Calculated properties

tetragonal Ag2Na2SeTe (P4mm, no. 99) was studied in DFT (PBEsol), where its bulk elastic modulus equals 37 GPa.